At the PBEsol on HSE06 geometries level, beryllium at the silicon position (Be_Si) in 3C-SiC (3C polytype, charge 0, spin 1, about C2v symmetry, nucleus: C with 4 Si at 1.89 to 1.90 Å, 3.0 Å from the atom with the most spin, mean of 2 alike) shows an isotropic ¹³C hyperfine coupling constant of 4.05 MHz, a b(¹³C) (where A∥ = a + 2b) of 2.59 MHz and a Voronoi spin population of the atom of 0.050 electrons.
At the r2SCAN on HSE06 geometries level, a defect pair of a substitutional oxygen impurity and a substitutional germanium impurity (O_C–Ge_C) in C (space group Fd3̄m) (charge -1, spin 1/2, about C1 symmetry, nucleus: C with 4 C at 1.52 to 1.55 Å, 2.29 Å from the atom with the most spin) (remark: in a test radical the isotropic part was over 25% off the all-electron value) shows an isotropic ¹³C hyperfine coupling constant of 60.1 MHz and a b(¹³C) (where A∥ = a + 2b) of 5.09 MHz.